Computed values

An H atom (neighbours Ga at 1.69 Å (which has 3 O), Ga at 1.78 Å (4 O), Ga at 2.10 Å (3 O); nearest O at 2.46 and 2.48 Å) at an O vacancy holding one H (charge 0; as H on metal; the missing O was bonded to 3 Ga; nearest metals Ga at 1.6 Å, Ga at 1.7 Å, Ga at 2.3 Å, Ga at 3.3 Å and Ga at 3.4 Å) in amorphous Ga-Zn oxide (Ga:Zn = 5:1) was studied in r2SCAN meta-GGA (remark: not checked against measurements; a learned potential made the glass; this form is never the stable one in HSE06), where its ¹H isotropic hyperfine coupling constant equals 281 MHz, its ¹H HFCC (smallest-magnitude principal component) equals 272 MHz, its principal hyperfine parameter A_ii of ¹H (second largest in magnitude) equals 273 MHz and its principal ¹H hyperfine coupling constant of greatest magnitude equals 299 MHz.